Computed values

formula	space group	theory	remark	net moment [μB/atom]
trigonal Ir2Ni	P-3m1	DFT-LDA	-	0.00
CoSnF6	R-3	HSEsol	-	0.38
tetragonal CoPdNi2N	P4/mmm	WC	not the ground state	0.00
hexagonal Mo2Co3Cu	P-6m2	AM05	-	0.31